formula	space group	case	functional	largest spin moment on one atom [μB]
orthorhombic MgV$_{2}$O$_{5}$	#63	+2.4% uniaxial strain along [001]	vdW-DF-cx	0.991